DFT results

Ag2BiGaTe4 [I-4, #82]
functional: MACE-MPA-0 (machine-learned potential)
volume per atom: 36 Å^3/atom

HfZrCS [R3m]
functional: vdW-DF-cx
calculated band gap E_g: 0.0 eV